We ran HSEsol on Be4BPS4 (space group R3m, No. 160) and found that its calculated lowest direct bandgap is 4.38 eV, its crystal density is 2.53 g/cc and its decomposition energy (negative if stable) is 89 meV per atom. We ran r²SCAN on BaV2O5(SeO3) (space group Pnma, No. 62) and found that its ion-clamped dielectric constant (r²SCAN) is 4.23. We ran r2SCANh on In8V7O28(PO4) (space group Cmm2, No. 35) and found that its crystal density is 4.74 g/cc and its decomposition energy (negative if stable) is 4 meV per atom. When LiGa2PN4 (space group I-4, No. 82) is calculated with HSE, the calculated lowest direct bandgap is 4.86 eV, the calculated E_gap with SO coupling is 4.26 eV, the crystal density is 4.79 g/cc and the decomposition energy (negative if stable) is 63 meV per atom. We ran r²SCAN on Cs2TlInF6 (space group Fm-3m, No. 225) and found that its bulk modulus B is 38 GPa. When PN2H (space group P212121, No. 19) is calculated with r²SCAN, the E_form is -0.48 eV atom⁻¹. When a (0001)-oriented Zr2Fe3Pd surface (space group R-3m, No. 166) is calculated with r²SCAN, the surface energy σ is 2.26 J m⁻². We ran GGA-PBEsol on Ti7In2B12 (space group Immm, No. 71) and found that its cell volume per atom is 10.2 A^3/atom. When the (2-1-12) surface of Ta10Ge6Si (space group P-31m) is calculated with r²SCAN, the WF is 4.26 eV. We ran r²SCAN on the (021) surface of CaGa4 (space group C2/m) and found that its WF is 3.93 eV. When a (111)-oriented La2Cu2Pb surface (space group Cmmm, No. 65) is calculated with r²SCAN, the WF is 3.37 eV. We ran r²SCAN on interstitial H in Ni5Pt2Ge (space group Immm) and found that its net spin moment change of the simulation cell after inserting one hydrogen atom is -1.04 μB and its loss of net moment upon insertion of a single hydrogen atom is 1.04 μB. We ran r2SCAN+rVV10 on Hg3CdTe2S2 (space group C2, No. 5) and found that its E_form is -0.28 eV atom⁻¹. We ran HSE on Cu2SiS3 (space group Imm2, No. 44) and found that its E_form is -0.57 eV atom⁻¹. When Ca2MnMoO6 (space group P21/c) is calculated with r2SCAN+U, the crystal density is 4.56 g/cc and the decomposition energy (negative if stable) is -2 meV per atom. When a (001)-oriented NaHf2Ta2Al13Si surface (space group P4/nmm, No. 129) is calculated with r²SCAN, the WF is 2.00 eV. We ran r²SCAN on Lu2ScSiC (space group Cmcm, No. 63) and found that its highest magnetic moment on any atom is 0.08 μB, its saturation magnetization is 0.00 T and its magnitude of the spin polarisation of the Fermi-level density of states is 0.00 %. When interstitial H in CoNi2 (space group P-3m1) is calculated with r²SCAN, the H binding energy (one added atom) is -0.19 eV, the volume occupied by a single inserted H atom is 2.2 Å3, the net spin moment change of the simulation cell after inserting one hydrogen atom is -0.52 μB and the loss of net moment upon insertion of a single hydrogen atom is 0.52 μB. We ran r2SCAN+rVV10 on CsLi3Ba4As3 (space group P3m1, No. 156) and found that its crystal density is 3.86 g/cc, its decomposition energy (negative if stable) is 23 meV per atom, its cohesive energy per atom is 3.11 eV atom⁻¹ and its N(EF) is 0.20 per eV per atom. When Mn9Pd10Ge8 (space group R3m, No. 160) is calculated with r²SCAN, the cell volume per atom is 15.2 A^3/atom. We ran r2SCAN+U on Nd2Cu(SO4)2(TeO3)2 (space group P-1) and found that its bulk modulus B is 52 GPa. When CsLiUSe3 (space group Cmcm, No. 63) is calculated with r2SCAN+rVV10, the Wulff area ratio A_{hkl}/A_total for the dominant form is 37 % and the elongation of the equilibrium crystal shape is 1.19. We ran HSE on Ca3Ga3Ge2NbO14 (space group P321, No. 150) and found that its calculated band gap is 5.21 eV. When PdSnIrSbS2 (space group Pca21, No. 29) is calculated with r2SCAN+rVV10, the crystal density is 8.84 g/cc, the decomposition energy (negative if stable) is 28 meV per atom and the cohesive energy per atom is 4.63 eV atom⁻¹. We ran HSE on K2MgSn (space group P21/m, No. 11) and found that its calculated lowest direct bandgap is 0.30 eV and its calculated E_gap with SO coupling is 0.24 eV. We ran GGA-PBEsol on CaSn (space group Cmcm, No. 63) and found that its shear modulus μ is 24 GPa and its E is 60 GPa. When Gd16Bi2O27 (space group C2/m) is calculated with r²SCAN, the cell volume per atom is 14.6 A^3/atom. When Sr3AcMnFeTi2O12 (space group I41/amd, No. 141) is calculated with r²SCAN, the bulk modulus B is 181 GPa. When BaLa2SnOS (space group P4/nmm) is calculated with r2SCAN+rVV10, the shear modulus μ is 30 GPa and the E is 78 GPa. When RhPdAuIn2 (space group Cmmm) is calculated with r2SCAN+rVV10, the bulk modulus B is 158 GPa. We ran r²SCAN on Pt3Pb7 (space group Im-3m, No. 229) and found that its magnetic moment is 0.00 μ_B/atom. When Sr3Ni4 (space group C2/m, No. 12) is calculated with r2SCAN+rVV10 (remark: the magnetic order is undecided), the magnetic moment is 0.13 μ_B/atom.